EV93 predicts that BaSr$_{2}$Pb$_{3}$Se$_{6}$ [#12] has a m$_{e}$* of 0.28 m0.
r²SCAN gives InGa$_{4}$AsP$_{4}$ [#160] a m$_{e}$* of 0.16 m0.
GGA-PBEsol predicts that CsLi$_{2}$Bi [#59] has a m$_{e}$* of 0.13 m0.
r²SCAN gives BaCaSnSb2 [Cmc21] a m$_{e}$* of 0.68 m0.